First-principles data

We ran rev-vdW-DF2 on V3Ti2Se7Te3 (No. 156) and found that its mean density of states in a window of roughly ±0.4 eV centred on E_F is 0.672 states/eV per atom, its near-E_F spin polarization is 25.04 % and its highest spin magnetic moment among all atomic sites is 1.119 Bohr magnetons.
When Ni6CoSi7 (No. 123) is calculated with r²SCAN, the mean density of states in a window of roughly ±0.4 eV centred on E_F is 0.347 states/eV per atom.
When LaMnSiN (No. 129) (spin-restricted) is calculated with DFT-LDA, the mean density of states in a window of roughly ±0.4 eV centred on E_F is 0.740 states/eV per atom.
When In5GaN5As (No. 8) (biaxially strained by +1% in the (001) plane) is calculated with r²SCAN, the mean density of states in a window of roughly ±0.4 eV centred on E_F is 0.061 states/eV per atom, the strain-induced change in total energy is 1.811 meV per atom and the average of the two in-plane principal stresses (tension taken as positive) is 1.810 GPa.
We ran r²SCAN on LuFeNO (P4/mmm) (spins up-down-up-down) and found that its mean density of states in a window of roughly ±0.4 eV centred on E_F is 0.477 states/eV per atom, its highest spin magnetic moment among all atomic sites is 3.413 Bohr magnetons and its energy referenced to the calculation started from parallel spins is 138.6 meV per Fe atom.
We ran r²SCAN on Sn9Si7 (No. 156) and found that its mean density of states in a window of roughly ±0.4 eV centred on E_F is 0.143 states/eV per atom.
We ran r²SCAN on Mn3Pt7 (C2/m) (no spin) and found that its mean density of states in a window of roughly ±0.4 eV centred on E_F is 1.540 states/eV per atom and its ΔE vs. FM start is 2191 meV per Mn atom.
We ran r²SCAN on NbPd6Cu (No. 38) (biaxially strained by +2% in the (010) plane) and found that its mean density of states in a window of roughly ±0.4 eV centred on E_F is 0.699 states/eV per atom, its strain-induced change in total energy is 11.32 meV per atom and its average of the two in-plane principal stresses (tension taken as positive) is 5.952 GPa.